DFT results

Si(100)-(2×1), with one H on each dimer atom, etch step H2O2(g) → H2O (near the surface, with no covalent bond to it) + O (on its neighbour Ge and a further Si), with the surface's Ge-Si parted (the first reaction of H2O2 near the Si-Ge back bond of (*Ge)(*Si)(*SiH)SiH; Ge in place of one of the site's Si neighbours), 1.18 nm² cell; rev-vdW-DF2//r2SCAN+rVV10 (remark: r2SCAN+rVV10 missed its lab check on barriers; another bond may react more easily); activation energy from the adsorbed state: 0.58 eV; apparent activation barrier relative to the separated reactants: 0.32 eV; Eb,rev: 4.25 eV; overall activation energy, taken as the largest climb from any state to a later one: 0.58 eV
SiO2 (amorphous, OH coverage 4.1 nm⁻²), reaction O-H* + SiH3Me → O-SiH2Me* + H2 (first ligand exchange), cell area 1.45 nm²; r2SCAN+rVV10 (remark: this method missed its lab check on barriers; one patch of a glass that a learned potential made); activation energy from the adsorbed state: 1.51 eV; transition state energy ETS referenced to the non-interacting reactants: 1.02 eV; activation barrier for the reverse reaction, starting from the adsorbed products: 2.15 eV; effective barrier with desorption included (largest climb from any state to a later one along the reaction path): 1.51 eV